[r2SCAN+rVV10//rev-vdW-DF2] MoO(acac) adsorbed on Mo(110), acac: acetylacetonate (remark: the same calculation in rev-vdW-DF2 missed its lab check): ΔEf [Mo(s), CH4(g), H2O(g), H2(g) reference] = 1.75 eV
[PBEsol ΔSCF on r2SCAN+rVV10 geometries] CoSi2(111) (bare, Si-Co-Si termination), Ge atom (in Cl3Ge; bonded to 3 Cl, and to Co of the surface) of reacted GeCl4 (split into Cl3Ge (on Co and Si) and Cl (on Co and Si)), coverage 0.91 × 10¹⁴ cm⁻² (remark: not checked against measurements; a 3p hole stands in for the 3d one; other products may be lower): Ge 3d5/2 binding energy shift relative to Ge bonded to 4 Cl in gas-phase GeCl4, with the work function of the adsorbate-free surface added = -3.53 eV